Calculated properties

1. KV2Br6 in P-31m, No. 162, magnetic moments reversed on every other (0001) plane: SOGGA (remark: doubtful: it includes the strain energy of another functional's geometry) energy relative to the ferromagnetic start 1.65 meV per V atom
2. TiTe2, 2D sheet: DFT (LDA) (remark: without LO-TO splitting) highest zone-center phonon frequency 281 cm⁻¹